First-principles data

Calculations on Ca3Pd2PtP3 (space group P-62m) with r2SCAN yield a total magnetic moment per atom of 0.0 μ_B/atom.
Calculations on Li3Ba4Ge3As2 (space group Pmm2) with PBEsol, from the Fermi surface yield an average Drude plasma frequency of 1.53 eV.
Calculations on MgAuGa (space group Pnma) with r2SCAN, from the optical spectrum yield a Drude plasma frequency of 5.84 eV.
With r2SCAN, we obtain for caesium niobate (CsNbO3) (space group P21/c) a computed VBM–CBM gap of 4.0 eV.